First-principles data

The (010) surface of MgSn2O3 (P21/m) (8.0 Å film) was studied in PBEsol, where its conduction band minimum below the vacuum level equals 3.22 eV. Within HSE06@PBE, the (001) surface plane of rock salt lead monotelluride (Fm-3m, #225) (film 19.3 angstroms in thickness) is found to have a conduction band minimum below the vacuum level of 3.49 eV. As measured, PbTe (cubic, Fm-3m) has an electron affinity of 4.6 eV (298 K). Within PBEsol, a neutral selenium-on-sulfur antisite (site 2 of 3) in a sheet of W2S3Se (36-atom simulation cell) (remark: doubtful) is found to have a conduction band minimum below the vacuum level of 3.47 eV. A 2D slab of B6C3SeS2 was studied in LDA (remark: doubtful), where its conduction band minimum below the vacuum level equals 3.92 eV. Within LDA, the (10-10) surface plane of MgZnSe2 (P63mc, #186) (film 3.6 angstroms in thickness) is found to have a conduction band minimum below the vacuum level of 3.84 eV. Within PBEsol+D3(BJ), the (110) surface plane of tetragonal germanium disulphide (I-42d, #122) (film 5.9 angstroms in thickness) is found to have a conduction band minimum below the vacuum level of 4.39 eV. Within LDA, the (001) surface plane of trirutile-type lithium hexafluorotitanate (film 17.8 angstroms in thickness) is found to have a conduction band minimum below the vacuum level of 3.98 eV. Within PBE+D3(BJ), a 2D slab of MoSSe (P-3m1, #164) (layer count 2) is found to have a conduction band minimum below the vacuum level of 4.59 eV. Within r2SCAN, the (100) surface plane of polar orthorhombic zirconium oxide (film 8.0 angstroms in thickness) (remark: doubtful: the cells may differ in a second way, such as a distortion that only some of them made, so their differences needn't come from the stated change) is found to have a conduction band minimum below the vacuum level of 3.32 eV. Measurements on ZrO2 (phase not stated) find an electron affinity of 2.5 eV. Within PBEsol, the (11-20) surface of InAlP2 (P3m1) (6.0 Å film) is found to have a conduction band minimum below the vacuum level of 4.51 eV. The (0001) surface of Al2S3 (R-3c) (8.2 Å film) was studied in r2SCAN, where its conduction band minimum below the vacuum level equals 4.49 eV. A 2D slab of AlCl3 (aluminum trichloride) (with +1% equibiaxial strain applied in the sheet plane) was studied in r2SCAN, where its conduction band minimum below the vacuum level equals 2.02 eV. Within PBEsol+D3, the (001) surface plane of theta-aluminium oxide (C2/m, #12) (film 22.0 angstroms in thickness) is found to have a conduction band minimum below the vacuum level of 3.95 eV. Experimentally, Al2O3 (phase not stated) has an electron affinity of 1.92 eV. A 2D slab of α-platinic oxide (P-3m1, #164) (layer count 4) was studied in r2SCAN+D3(BJ), where its conduction band minimum below the vacuum level equals 5.56 eV. A 2D slab of HfSSe (P3m1, #156) (layer count 4) was studied in PBE+D3(BJ) (remark: doubtful), where its conduction band minimum below the vacuum level equals 5.15 eV. Within HSE06@PBE, the (110) surface of NbN (I41md) (7.1 Å film) is found to have a conduction band minimum below the vacuum level of 2.33 eV. The (110) surface plane of InGa2P3 (Cmc21, #36) (film 11.6 angstroms in thickness) was studied in HSE06@PBE, where its conduction band minimum below the vacuum level equals 3.55 eV. Within PBEsol, the (10-10) surface of Mg2ZnO3 (P-3m1) (10.4 Å film) is found to have a conduction band minimum below the vacuum level of 3.89 eV. Within PBE, the (11-20) surface plane of GeSi3 (R3m, #160) (film thickness: 5.9 Å, termination: H) is found to have a conduction band minimum below the vacuum level of 3.33 eV. Within HSE06@PBE, the (111) surface plane of beta-lead difluoride (film 6.8 angstroms in thickness) is found to have a conduction band minimum below the vacuum level of 1.81 eV. Within PBEsol+D3(BJ), the (010) surface plane of LiInSe2 (LISe) (Pna21, #33) (film 17.1 angstroms in thickness) is found to have a conduction band minimum below the vacuum level of 4.39 eV. Within PBE0@PBE, the (001) surface plane of scheelite lanthanum orthoniobate (film 8.6 angstroms in thickness) is found to have a conduction band minimum below the vacuum level of 1.72 eV. The (001) surface of stishovite (SiO2) (P42/mnm) (6.7 Å film) was studied in PBE, where its conduction band minimum below the vacuum level equals 4.37 eV. Experiment gives SiO2 (amorphous) an electron affinity of 0.9 eV (300 K, approximate). Within HSE06@PBE, a (100)-oriented film of Ga2O3 (gallia) (approx. thickness 12 Å, In instead of the outermost Ga) is found to have a conduction band minimum below the vacuum level of 4.19 eV. The (11-20) surface plane of InGaNAs (R3m, #160) (film 7.4 angstroms in thickness) was studied in r2SCAN, where its conduction band minimum below the vacuum level equals 4.51 eV. A sheet of BiSb3Se2Te4 (Cm) (2 layers) was studied in PBEsol+D3(BJ), where its conduction band minimum below the vacuum level equals 4.50 eV. Within PBE, the (010) surface plane of InAl2As3 (Imm2, #44) (film 12.4 angstroms in thickness) is found to have a conduction band minimum below the vacuum level of 4.22 eV. Within HSEsol, the (11-20) surface plane of Ga5P2As3 (R3m, #160) (film 7.9 angstroms in thickness) is found to have a conduction band minimum below the vacuum level of 3.92 eV. Within HSE06@PBE, the (110) surface plane of BeZnO2 (I-42d, #122) (film 4.6 angstroms in thickness) is found to have a conduction band minimum below the vacuum level of 3.25 eV. The (110) surface of NaI (Fm-3m) (9.1 Å film) was studied in HSE06, where its conduction band minimum below the vacuum level equals 2.12 eV. When NaI (Fm-3m) is measured, the electron affinity is 1.5 eV. Within HSE06, the (100) surface plane of YAgTe2 (P-421m, #113) (film 13.8 angstroms in thickness) is found to have a conduction band minimum below the vacuum level of 4.26 eV. A 2D slab of WMo2S6 was studied in PBEsol, where its conduction band minimum below the vacuum level equals 4.15 eV.